Relaxed structures from a DFT study of the Se vacancy at the Se core of the 30° Shockley partial in ZnSe (F-43m)

They can include metastable forms and reference structures, such as a clean host or a free molecule. Learned potentials proposed many of the starting structures, and made any amorphous part.

The defect in the dipole's cell (Se287Zn288), relaxed in r2SCAN:
575
Lattice="21.4935 -19.6491 0.9503 20.2659 19.6491 -1.1305 0 0 16.0278" pbc="T T T"
Se 11.011 9.353 -0.544
Zn 27.238 10.265 -0.519
Se 27.241 12.691 -0.48
Se 15.687 6.101 -0.381
Se 22.657 6.128 -0.353
Zn 24.949 6.976 -0.413
Se 17.989 9.379 -0.38
Se 24.937 9.414 -0.43
Zn 13.332 10.163 -0.444
Zn 20.302 10.206 -0.377
Se 13.36 12.644 -0.438
Se 20.32 12.66 -0.356
Zn 15.691 13.453 -0.366
Zn 22.638 13.499 -0.388
Zn 22.707 3.682 -0.272
Zn 17.996 6.919 -0.346
Se 22.677 15.946 -0.32
Zn 18.084 16.757 -0.273
Se 25.24 -0.425 -0.071
Zn 20.575 0.4 -0.094
Zn 27.484 0.465 -0.096
Zn 13.709 0.367 -0.035
Se 23.117 -3.683 0.097
Zn 18.446 -2.865 0.089
Zn 25.425 -2.884 0.122
Se 27.869 -6.957 0.248
Se 16.166 -3.698 0.165
Se 30.208 -3.632 0.232
Se 13.909 -6.944 0.324
Zn 30.191 -6.14 0.323
Zn 11.574 -2.881 0.29
Zn 9.292 -6.135 0.547
Se 9.284 -3.724 0.611
Zn 32.56 -2.918 0.574
Se 37.238 -3.726 0.659
Zn 4.737 -2.854 0.747
Se 4.834 -0.407 0.835
Se 39.7 -0.428 0.8
Se 32.772 -0.418 0.858
Zn 9.381 0.265 0.923
Zn 2.566 0.424 0.937
Zn 37.422 0.417 0.855
Se 37.584 2.868 1.059
Zn 5.143 3.665 1.174
Zn 33.081 3.8 1.203
Se 9.836 2.737 1.335
Se 33.063 6.215 1.271
Zn 30.741 0.669 1.403
Zn 7.537 6.862 1.365
Se 30.751 3.035 1.451
Se 12.17 6.034 1.53
Zn 28.407 7.034 1.459
Se 28.407 9.455 1.471
Zn 26.089 13.514 1.535
Zn 12.183 3.522 1.579
Se 26.127 6.159 1.587
Zn 14.48 6.877 1.609
Se 14.497 9.356 1.57
Se 21.467 9.394 1.625
Zn 16.816 10.178 1.621
Zn 23.773 10.23 1.581
Se 16.844 12.646 1.638
Se 23.778 12.671 1.608
Se 16.953 2.846 1.724
Se 23.89 2.856 1.742
Zn 19.245 3.666 1.745
Zn 26.152 3.725 1.66
Se 19.185 6.12 1.664
Zn 21.486 6.945 1.652
Zn 19.168 13.474 1.653
Se 19.219 15.933 1.723
Zn 21.549 16.777 1.697
Se 21.769 -0.42 1.929
Se 28.705 -0.409 1.934
Zn 17.142 0.396 1.917
Zn 24.049 0.411 1.913
Se 14.877 -0.429 1.985
Se 24.268 -16.771 2.096
Zn 19.647 -15.945 2.13
Se 19.626 -3.681 2.104
Se 26.639 -3.678 2.147
Zn 21.924 -2.87 2.088
Se 19.702 -13.493 2.209
Se 26.67 -13.514 2.21
Zn 22.029 -12.674 2.185
Se 22.042 -10.216 2.212
Zn 24.366 -9.412 2.223
Se 17.382 -6.947 2.24
Se 24.355 -6.946 2.193
Zn 26.677 -6.155 2.235
Zn 19.686 -6.131 2.185
Zn 14.976 -2.87 2.153
Zn 28.962 -2.899 2.191
Zn 15.12 -12.631 2.294
Se 29.028 -10.287 2.302
Se 15.097 -10.199 2.33
Zn 17.413 -9.388 2.255
Se 31.359 -6.965 2.345
Zn 12.752 -6.133 2.344
Se 12.708 -3.717 2.303
Zn 31.344 -9.46 2.393
Zn 10.457 -9.38 2.483
Se 10.446 -6.96 2.532
Zn 33.695 -6.19 2.51
Se 33.741 -3.704 2.579
Zn 8.144 -2.819 2.615
Se 5.838 -3.707 2.736
Zn 36.097 -2.906 2.667
Se 36.243 -0.435 2.847
Zn 40.873 0.416 2.814
Se 8.255 -0.454 2.896
Se 1.396 -0.413 2.936
Zn 6.039 0.365 2.85
Zn 33.999 0.465 2.884
Zn 36.479 3.727 3.077
Se 6.273 2.838 3.183
Se 34.152 2.894 3.186
Zn 8.674 3.493 3.341
Zn 31.907 7.032 3.294
Se 8.68 6.024 3.387
Se 29.587 6.235 3.45
Zn 29.549 3.828 3.472
Zn 10.994 6.867 3.508
Se 11.01 9.361 3.462
Zn 27.239 10.265 3.487
Se 27.24 12.691 3.524
Se 13.437 2.798 3.632
Se 15.689 6.104 3.624
Zn 24.954 6.977 3.596
Se 17.99 9.382 3.628
Se 24.939 9.415 3.578
Zn 13.332 10.172 3.564
Zn 20.304 10.208 3.631
Se 13.362 12.652 3.57
Zn 15.694 13.459 3.643
Zn 22.636 13.5 3.621
Se 27.328 2.889 3.67
Zn 15.728 3.637 3.702
Zn 22.718 3.686 3.74
Se 22.663 6.132 3.658
Zn 17.998 6.922 3.659
Se 20.319 12.663 3.653
Se 22.675 15.948 3.691
Zn 18.09 16.76 3.738
Se 11.451 -0.511 3.845
Se 20.434 2.853 3.764
Se 18.319 -0.417 3.946
Se 25.234 -0.425 3.94
Zn 20.599 0.405 3.926
Zn 27.48 0.463 3.912
Zn 13.656 0.329 3.994
Se 20.777 -16.778 4.123
Zn 23.116 -15.952 4.101
Se 23.115 -3.682 4.107
Zn 18.442 -2.864 4.1
Zn 25.424 -2.885 4.13
Se 23.178 -13.492 4.183
Zn 18.566 -12.662 4.223
Zn 25.515 -12.689 4.207
Se 25.534 -10.22 4.229
Zn 20.882 -9.399 4.218
Se 27.87 -6.951 4.25
Se 20.858 -6.945 4.195
Zn 16.21 -6.122 4.246
Zn 23.172 -6.143 4.19
Se 16.153 -3.683 4.168
Se 30.208 -3.63 4.238
Se 16.241 -13.479 4.29
Se 18.564 -10.214 4.255
Zn 13.94 -9.382 4.349
Zn 27.868 -9.436 4.286
Se 13.911 -6.954 4.349
Zn 30.193 -6.138 4.329
Zn 11.566 -2.838 4.339
Se 11.624 -10.196 4.471
Zn 9.288 -6.123 4.552
Se 9.272 -3.713 4.608
Zn 32.561 -2.918 4.58
Se 37.242 -3.722 4.667
Zn 4.733 -2.851 4.756
Se 39.71 -0.426 4.815
Se 4.824 -0.402 4.867
Se 32.771 -0.417 4.864
Zn 37.43 0.416 4.864
Zn 2.557 0.425 4.955
Se 37.589 2.866 5.065
Zn 5.114 3.682 5.166
Zn 33.082 3.804 5.212
Se 33.063 6.22 5.283
Zn 30.742 0.672 5.41
Se 9.901 2.776 5.409
Zn 7.517 6.91 5.351
Se 30.753 3.038 5.46
Se 12.188 6.088 5.536
Zn 28.408 7.034 5.467
Se 28.406 9.456 5.478
Zn 26.096 13.521 5.539
Zn 12.211 3.606 5.585
Se 26.128 6.159 5.597
Zn 14.504 6.901 5.615
Se 14.505 9.375 5.578
Se 21.47 9.397 5.633
Zn 16.825 10.189 5.63
Zn 23.776 10.235 5.588
Se 16.851 12.654 5.647
Se 23.784 12.678 5.615
Zn 10.284 0.297 5.742
Se 16.947 2.849 5.73
Zn 26.152 3.725 5.671
Se 19.184 6.122 5.671
Zn 21.485 6.948 5.66
Zn 19.175 13.48 5.664
Se 19.228 15.938 5.734
Zn 21.56 16.781 5.713
Se 23.89 2.856 5.756
Zn 19.24 3.668 5.752
Se 28.706 -0.408 5.94
Zn 17.144 0.4 5.941
Zn 24.045 0.411 5.929
Se 14.879 -0.425 6.011
Se 21.763 -0.418 5.957
Se 24.252 -16.768 6.103
Zn 19.653 -15.947 6.139
Se 19.619 -3.678 6.118
Zn 21.919 -2.87 6.098
Se 19.707 -13.495 6.215
Se 26.662 -13.5 6.214
Zn 22.035 -12.677 6.194
Se 22.047 -10.218 6.218
Zn 24.371 -9.415 6.231
Se 24.359 -6.949 6.199
Zn 26.681 -6.159 6.243
Zn 19.682 -6.128 6.196
Se 26.641 -3.68 6.154
Zn 14.981 -2.862 6.174
Zn 28.963 -2.898 6.197
Zn 15.118 -12.618 6.308
Se 29.023 -10.254 6.305
Zn 17.409 -9.38 6.264
Se 17.374 -6.938 6.252
Se 12.713 -3.72 6.323
Se 15.091 -10.184 6.357
Zn 31.349 -9.455 6.403
Se 31.361 -6.96 6.353
Zn 12.752 -6.138 6.367
Zn 10.456 -9.381 6.49
Se 10.445 -6.96 6.534
Zn 33.697 -6.188 6.52
Se 33.742 -3.702 6.586
Zn 8.17 -2.855 6.642
Se 5.851 -3.694 6.742
Zn 36.098 -2.905 6.675
Zn 40.889 0.414 6.832
Se 8.217 -0.428 6.871
Se 36.243 -0.435 6.852
Zn 5.982 0.45 6.869
Zn 33.998 0.465 6.889
Se 1.416 -0.41 6.968
Zn 36.482 3.723 7.081
Se 6.275 2.89 7.175
Se 34.154 2.893 7.192
Zn 8.663 3.643 7.322
Zn 31.909 7.046 7.305
Se 8.667 6.115 7.381
Zn 29.552 3.836 7.48
Se 29.589 6.244 7.459
Zn 11.008 6.876 7.528
Se 11.014 9.369 7.475
Zn 27.239 10.269 7.494
Se 27.241 12.696 7.53
Se 13.437 2.827 7.638
Se 15.689 6.11 7.634
Zn 24.949 6.977 7.604
Se 17.993 9.383 7.637
Se 24.939 9.416 7.586
Zn 13.337 10.172 7.577
Zn 20.307 10.211 7.64
Se 13.363 12.652 7.58
Zn 22.649 13.506 7.633
Se 27.332 2.893 7.679
Zn 15.734 3.647 7.711
Se 22.657 6.129 7.668
Zn 17.998 6.923 7.668
Se 20.329 12.666 7.662
Zn 15.694 13.457 7.653
Se 22.699 15.955 7.702
Zn 18.088 16.757 7.746
Se 20.418 2.849 7.776
Zn 22.705 3.682 7.75
Se 11.459 -0.449 7.927
Se 25.242 -0.425 7.947
Zn 20.563 0.4 7.949
Zn 27.486 0.466 7.919
Se 18.273 -0.414 7.991
Zn 13.706 0.388 8.014
Se 20.782 -16.779 8.135
Zn 23.122 -15.953 8.119
Se 23.119 -3.684 8.112
Zn 18.434 -2.859 8.115
Zn 25.427 -2.885 8.136
Se 23.182 -13.493 8.195
Zn 18.569 -12.663 8.227
Zn 25.52 -12.694 8.225
Se 25.536 -10.224 8.241
Zn 20.886 -9.402 8.222
Se 20.863 -6.948 8.197
Zn 23.176 -6.144 8.195
Se 16.144 -3.677 8.189
Se 30.208 -3.63 8.245
Se 16.246 -13.483 8.292
Se 18.568 -10.215 8.257
Zn 27.87 -9.442 8.308
Se 27.871 -6.954 8.261
Zn 16.201 -6.116 8.26
Zn 30.192 -6.138 8.337
Zn 11.551 -2.843 8.317
Zn 13.93 -9.34 8.374
Se 13.889 -6.903 8.4
Se 11.623 -10.179 8.484
Zn 9.291 -6.132 8.553
Se 9.278 -3.717 8.623
Zn 32.561 -2.917 8.587
Se 37.242 -3.723 8.675
Zn 4.763 -2.841 8.773
Se 39.703 -0.428 8.819
Se 4.898 -0.393 8.916
Se 32.771 -0.417 8.87
Zn 37.425 0.416 8.87
Zn 9.385 0.322 8.975
Zn 2.611 0.419 8.985
Se 37.588 2.866 9.072
Zn 5.141 3.669 9.202
Zn 33.083 3.804 9.217
Se 9.801 2.783 9.328
Se 33.065 6.22 9.286
Zn 30.743 0.673 9.416
Zn 7.527 6.885 9.406
Se 30.754 3.039 9.466
Se 12.164 6.02 9.547
Zn 28.41 7.049 9.475
Se 28.413 9.474 9.487
Zn 12.161 3.505 9.613
Se 26.131 6.167 9.603
Zn 14.474 6.86 9.631
Se 14.496 9.343 9.587
Se 21.469 9.392 9.642
Zn 16.813 10.17 9.639
Zn 23.777 10.237 9.598
Se 23.798 12.681 9.626
Zn 26.113 13.531 9.555
Se 16.909 2.825 9.744
Zn 26.153 3.731 9.676
Se 19.17 6.106 9.68
Zn 21.474 6.941 9.67
Se 16.846 12.639 9.655
Zn 19.17 13.471 9.67
Se 19.225 15.93 9.739
Zn 21.557 16.774 9.715
Se 23.892 2.858 9.76
Zn 19.211 3.649 9.767
Se 28.709 -0.408 9.948
Zn 24.052 0.413 9.931
Se 21.773 -0.423 9.953
Zn 17.018 0.374 9.981
Se 24.272 -16.771 10.117
Zn 19.651 -15.947 10.146
Se 19.626 -3.685 10.118
Zn 21.923 -2.874 10.103
Se 14.713 -0.412 10.11
Se 19.706 -13.495 10.222
Se 26.668 -13.51 10.235
Zn 22.033 -12.676 10.2
Se 22.046 -10.218 10.225
Zn 24.37 -9.414 10.239
Se 24.359 -6.948 10.206
Zn 26.68 -6.156 10.25
Zn 19.689 -6.133 10.197
Se 26.642 -3.678 10.161
Zn 28.964 -2.898 10.205
Zn 14.942 -2.838 10.166
Zn 15.122 -12.627 10.308
Se 29.025 -10.27 10.327
Se 15.101 -10.194 10.348
Zn 17.416 -9.384 10.267
Se 17.384 -6.944 10.251
Zn 31.344 -9.454 10.413
Se 31.359 -6.96 10.361
Zn 12.714 -6.005 10.41
Se 12.631 -3.557 10.407
Zn 10.462 -9.35 10.503
Zn 33.695 -6.188 10.527
Se 10.445 -6.923 10.552
Se 33.74 -3.703 10.593
Zn 36.096 -2.906 10.681
Zn 8.205 -2.808 10.668
Se 5.889 -3.684 10.757
Zn 40.879 0.416 10.83
Se 36.24 -0.435 10.858
Zn 6.178 0.364 10.93
Zn 33.996 0.465 10.896
Se 1.402 -0.416 10.957
Se 8.45 -0.438 11.019
Zn 36.481 3.722 11.088
Se 6.3 2.838 11.202
Se 34.153 2.892 11.198
Zn 31.909 7.042 11.307
Zn 8.703 3.487 11.388
Se 8.683 6.015 11.412
Zn 29.551 3.835 11.485
Se 29.589 6.243 11.463
Zn 10.994 6.86 11.525
Se 11.008 9.354 11.478
Zn 27.258 10.307 11.502
Se 27.29 12.741 11.541
Se 13.306 2.591 11.648
Se 15.644 6.012 11.637
Zn 24.955 6.991 11.609
Se 17.974 9.345 11.642
Se 24.956 9.433 11.592
Zn 13.331 10.164 11.579
Zn 20.288 10.19 11.645
Se 13.36 12.645 11.584
Zn 22.637 13.493 11.636
Se 27.332 2.892 11.683
Zn 15.607 3.508 11.716
Se 22.663 6.135 11.671
Zn 17.952 6.872 11.673
Se 20.318 12.648 11.667
Zn 15.69 13.454 11.656
Se 22.686 15.942 11.704
Zn 18.085 16.756 11.749
Se 20.422 2.847 11.775
Zn 22.708 3.686 11.753
Zn 20.575 0.399 11.935
Zn 27.486 0.466 11.925
Se 18.293 -0.43 11.951
Se 25.243 -0.426 11.952
Se 20.782 -16.779 12.14
Zn 23.122 -15.954 12.122
Se 23.12 -3.686 12.118
Zn 18.427 -2.876 12.11
Zn 25.428 -2.885 12.144
Zn 13.057 -0.008 12.116
Se 23.178 -13.494 12.201
Zn 18.568 -12.664 12.233
Zn 25.514 -12.692 12.232
Se 25.533 -10.222 12.249
Zn 20.886 -9.402 12.23
Se 20.864 -6.949 12.204
Zn 23.176 -6.145 12.202
Se 16.139 -3.681 12.173
Se 16.245 -13.485 12.298
Se 18.569 -10.217 12.264
Zn 27.865 -9.434 12.314
Se 27.868 -6.949 12.269
Zn 16.213 -6.113 12.254
Zn 30.191 -6.138 12.346
Se 30.208 -3.63 12.253
Zn 13.937 -9.361 12.355
Se 13.908 -6.929 12.35
Zn 11.607 -2.296 12.418
Se 11.626 -10.183 12.483
Zn 9.347 -6.025 12.577
Se 9.399 -3.593 12.649
Zn 32.56 -2.918 12.595
Se 37.239 -3.726 12.68
Zn 4.748 -2.859 12.773
Se 39.7 -0.429 12.821
Se 4.854 -0.411 12.87
Se 32.771 -0.418 12.877
Zn 37.422 0.416 12.876
Zn 2.582 0.422 12.963
Se 37.587 2.865 13.079
Zn 5.134 3.664 13.193
Zn 33.082 3.802 13.223
Se 33.064 6.218 13.291
Zn 30.742 0.672 13.423
Se 9.939 2.601 13.381
Zn 7.524 6.89 13.383
Zn 10.52 0.013 13.495
Se 30.753 3.038 13.471
Se 12.178 6.046 13.545
Zn 28.408 7.043 13.479
Se 28.41 9.466 13.491
Zn 12.187 3.565 13.583
Se 26.129 6.164 13.607
Zn 14.493 6.869 13.623
Se 14.498 9.348 13.588
Se 21.466 9.39 13.645
Zn 16.815 10.173 13.639
Zn 23.774 10.233 13.6
Se 23.79 12.676 13.629
Zn 26.105 13.522 13.553
Se 16.913 2.826 13.735
Zn 26.152 3.729 13.681
Se 19.169 6.107 13.682
Zn 21.473 6.939 13.67
Se 16.845 12.64 13.658
Zn 19.168 13.471 13.673
Se 19.22 15.93 13.743
Zn 21.55 16.775 13.716
Se 23.891 2.857 13.763
Zn 19.212 3.651 13.758
Zn 17.067 0.379 13.913
Zn 24.05 0.412 13.934
Se 14.793 -0.456 13.959
Se 21.77 -0.422 13.951
Se 28.708 -0.409 13.955
Se 24.265 -16.772 14.121
Se 19.624 -3.685 14.12
Zn 21.922 -2.873 14.105
Zn 19.651 -15.947 14.152
Se 19.704 -13.495 14.23
Se 26.666 -13.514 14.232
Zn 22.031 -12.676 14.208
Se 22.045 -10.218 14.234
Zn 24.368 -9.414 14.248
Se 24.358 -6.948 14.215
Zn 19.688 -6.133 14.204
Se 26.642 -3.679 14.17
Zn 14.977 -2.876 14.204
Zn 28.963 -2.899 14.213
Zn 15.12 -12.627 14.312
Se 29.023 -10.27 14.325
Se 15.098 -10.195 14.347
Zn 17.414 -9.386 14.271
Se 17.383 -6.946 14.253
Zn 26.679 -6.158 14.26
Se 12.696 -3.674 14.28
Zn 31.345 -9.462 14.418
Se 31.358 -6.966 14.368
Zn 12.745 -6.094 14.354
Zn 10.459 -9.366 14.501
Zn 33.694 -6.191 14.533
Se 10.452 -6.944 14.55
Se 33.739 -3.705 14.6
Zn 36.095 -2.907 14.687
Zn 8.175 -2.835 14.663
Se 5.863 -3.696 14.759
Se 8.299 -0.42 14.781
Zn 40.873 0.416 14.833
Se 36.24 -0.436 14.866
Zn 6.04 0.41 14.87
Zn 33.996 0.463 14.903
Se 1.395 -0.415 14.952
Zn 36.479 3.722 15.094
Se 6.299 2.857 15.193
Se 34.151 2.892 15.204
Zn 8.716 3.527 15.318
Zn 31.908 7.037 15.313
Se 8.682 6.036 15.383
Zn 29.551 3.832 15.491
Se 29.588 6.24 15.468
Zn 11.001 6.856 15.534
Se 13.442 2.811 15.645
Se 27.33 2.891 15.689
Zn 15.735 3.638 15.731
Se 20.421 2.849 15.775
Se 11.469 -0.489 15.886
Se 18.29 -0.422 15.937
Se 20.779 -16.778 16.147
Zn 23.12 -15.953 16.129
Se 23.179 -13.493 16.207
Zn 18.566 -12.663 16.241
Zn 25.517 -12.696 16.235
Zn 20.882 -9.401 16.237
Se 20.861 -6.947 16.212
Zn 23.173 -6.142 16.209
Se 16.243 -13.484 16.304
Se 18.565 -10.215 16.271
Se 25.533 -10.226 16.255
Zn 27.869 -9.446 16.322
Zn 16.214 -6.134 16.263
Zn 13.938 -9.373 16.361
Se 11.623 -10.189 16.488
